K2NbSbO6 (space group Fm-3m, no. 225) by r²SCAN, of the electrons alone, at long wavelengths → refractive index 2.115, birefringence 0.000
UO2(SO3) (space group P21/m) by r²SCAN, of the electrons alone, at long wavelengths → refractive index 1.782, birefringence 0.244
akimotoite (MgSiO3) (space group R-3, no. 148) by r²SCAN, of the electrons alone, at long wavelengths → refractive index 1.731, birefringence 0.029; vs observed: MgSiO3 (enstatite (orthorhombic), Pbca): size of the birefringence = 0.009; MgSiO3 (clinoenstatite): refractive index = 1.654 (at 589 nm, single value for biaxial crystal)
CuAl(SO4)2 (space group C2/m, no. 12) by r²SCAN, of the electrons alone, at long wavelengths → refractive index 1.610, birefringence 0.046
Li2CN2 (space group I4/mmm, no. 139) by r²SCAN, of the electrons alone, at long wavelengths → refractive index 1.620, birefringence 0.413
YP2O6F (space group I2_12_12_1, no. 24) by LDA, of the electrons alone, at long wavelengths → refractive index 1.648, birefringence 0.063
NbP5O15 (space group C2) by r²SCAN, of the electrons alone, at long wavelengths → refractive index 1.658, birefringence 0.054
Rb2LiGaF6 (space group P4/mmm, no. 123) by r²SCAN, of the electrons alone, at long wavelengths → refractive index 1.472, birefringence 0.000
Ba3B6O11F2 (space group P2_1, no. 4) by r²SCAN, of the electrons alone, at long wavelengths → refractive index 1.659, birefringence 0.048
ZnAl2O4 spinel by r²SCAN, of the electrons alone, at long wavelengths → refractive index 1.800, birefringence 0.000; vs observed: refractive index = 1.8 (gahnite, at 589 nm)
PbInCl3 (space group R3c, no. 161) by r²SCAN, of the electrons alone, at long wavelengths → refractive index 2.047, birefringence 0.015
NaDyTi2O6 (space group Pmn2_1, no. 31) by r²SCAN, of the electrons alone, at long wavelengths → refractive index 2.345, birefringence 0.107
Cs3LuGe3O9 (space group Cmcm, no. 63) by r²SCAN, of the electrons alone, at long wavelengths → refractive index 1.714, birefringence 0.046
hexagonal K2SiF6 (space group P6_3mc, no. 186) by r²SCAN, of the electrons alone, at long wavelengths → refractive index 1.384, birefringence 0.007; vs observed: K2SiF6 (I1_1 type, Fm-3m): refractive index = 1.3391 (at 589 nm)
CsYS2 (space group R-3m, no. 166) by r²SCAN, of the electrons alone, at long wavelengths → refractive index 2.136, birefringence 0.128
KBi(SO4)2 (space group P-3, no. 147) by r²SCAN, of the electrons alone, at long wavelengths → refractive index 1.677, birefringence 0.030
KLiCdS2 (space group I-4m2) by r²SCAN, of the electrons alone → refractive index 2.027, birefringence 0.147
UO2(SO4) (space group I-43d, no. 220) by r²SCAN, of the electrons alone, at long wavelengths → refractive index 1.713, birefringence 0.000
Ca2LuSbO6 (space group P2_1/c, no. 14) by r²SCAN, of the electrons alone, at long wavelengths → refractive index 1.940, birefringence 0.017
LaTaSiO6 (space group P312, no. 149) by r²SCAN, of the electrons alone, at long wavelengths → refractive index 1.973, birefringence 0.078
MgBe2AlN3 (space group P63mc) by r²SCAN, of the electrons alone, at long wavelengths → refractive index 2.108, birefringence 0.079
Na3PO4 (space group P2_13, no. 198) by r²SCAN, of the electrons alone, at long wavelengths → refractive index 1.512, birefringence 0.000; vs observed: Na3PO4 (P-421c): refractive index = 1.499 (at 589 nm, middle principal value)
Bi2HgSe2Br4 (space group P21/c) by PBEsol, of the electrons alone, at long wavelengths → refractive index 2.741, birefringence 0.510
Sb2Se2S (space group R-3m) by r²SCAN, of the electrons alone, at long wavelengths → refractive index 4.188, birefringence 1.440